| formula | space group | system | method | remark | result |
|---|---|---|---|---|---|
| SnPt2S2Se4 | P3m1 | +2.4% uniaxial strain along [1-100] | vdW-DF | - | density of states within about 0.2 eV of the Fermi level 0.114 states/eV per atom |
| Co3NiPt | R3m | uniaxial [010] strain of +1.5% | DFT (r2SCAN) | - | density of states within about 0.2 eV of the Fermi level 0.959 states/eV per atom; spin polarisation near the Fermi level -71.24 %; largest spin moment on one atom 1.965 μB |
| Nb2Co4Al3 | P-3m1 | - | vdW-DF-cx+SOC | - | density of states within about 0.2 eV of the Fermi level 0.807 states/eV per atom; largest spin moment on one atom 0.902 μB; largest orbital moment on one atom, in size 0.033 μB |
| GePtSiV | P4mm | - | DFT (r2SCAN) | - | density of states within about 0.2 eV of the Fermi level 0.629 states/eV per atom |
| Pb2ZnNSb | P21/m | - | DFT (PBEsol) | doubtful | density of states within about 0.2 eV of the Fermi level 0.343 states/eV per atom |
| PuSi2 | P6/mmm | - | rMS-RPBEl | not the ground state | density of states within about 0.2 eV of the Fermi level 2.357 states/eV per atom; mean Fermi velocity 1.244 10⁵ m/s; spin polarisation near the Fermi level 74.11 %; largest spin moment on one atom 5.114 μB |
| Ba5AuZn4 | P4/mmm | -0.75% uniaxial strain along [100] | hybrid DFT (HSE06) | - | density of states within about 0.2 eV of the Fermi level 0.797 states/eV per atom; energy relative to the unstrained cell 0.172 meV/atom; uniaxial stress, positive in tension -0.274 GPa |
| FeRu6Zn | P4/mmm | - | DFT (r2SCAN) | - | density of states within about 0.2 eV of the Fermi level 1.164 states/eV per atom |
| Ni5Os4 | I4/mmm | - | DFT (PBEsol) | - | density of states within about 0.2 eV of the Fermi level 1.208 states/eV per atom; shear modulus (Hill average) 141.3 GPa; Young's modulus (Hill average) 366.5 GPa; elastic constant C11 508.6 GPa; elastic constant C12 145.7 GPa; elastic constant C13 228.8 GPa |
| PdPtTa6 | Pm-3 | +1.6% axial strain along [111] at fixed cross-section | DFT (PBEsol) | - | density of states within about 0.2 eV of the Fermi level 1.056 states/eV per atom; energy relative to the unstrained cell 4.268 meV/atom; uniaxial stress, positive in tension 5.091 GPa |
| As2HfMn2 | I4/mmm | +1% biaxial strain parallel to (110), zero out-of-plane strain | hybrid DFT (HSE06) | - | density of states within about 0.2 eV of the Fermi level 0.454 states/eV per atom; energy relative to the unstrained cell 3.876 meV/atom; mean in-plane stress, positive in tension 4.101 GPa |
| W3Pd2 | I4/mmm | +3% biaxial strain in the (110) plane, other dimensions held | DFT (r2SCAN) | - | density of states within about 0.2 eV of the Fermi level 0.723 states/eV per atom; energy relative to the unstrained cell 44.67 meV/atom; mean in-plane stress, positive in tension 14.46 GPa |
| MnCo3Pd | Imm2 | -3.6% biaxial strain in the (010) plane | hybrid DFT (HSE06) | - | density of states within about 0.2 eV of the Fermi level 0.316 states/eV per atom; spin polarisation near the Fermi level -28.55 %; largest spin moment on one atom 3.691 μB |
| NbS4Se2Sn2 | C2/m | +1.5% (001) biaxial strain | r2SCAN+D3(BJ)-ATM | - | density of states within about 0.2 eV of the Fermi level 0.245 states/eV per atom; energy relative to the unstrained cell 2.718 meV/atom; mean in-plane stress, positive in tension 1.166 GPa |
| L12 TaCo3 | Pm-3m | -3% uniaxial strain along [111] | DFT (PBEsol) | - | density of states within about 0.2 eV of the Fermi level 0.978 states/eV per atom; mean Fermi velocity 2.568 10⁵ m/s; energy relative to the unstrained cell 15.77 meV/atom; uniaxial stress, positive in tension -14.65 GPa |
| MoCr3 | Cmcm | - | HLE17 | - | density of states within about 0.2 eV of the Fermi level 0.901 states/eV per atom |